Calculated properties

Q: What does PBEsol on HSE06 geometries give for the Nᵢ–Ti(Si) pair in 4H-silicon carbide (4H polytype, charge 0, spin 1/2, on the quasi-cubic site of Si, about Cs symmetry)?
A: The net spin on all the C atoms is 0.40 electrons, the net spin on all the N atoms is 0.39 electrons, the net spin on all the Si atoms is 0.20 electrons and the net spin on all the Ti atoms is 0.01 electrons.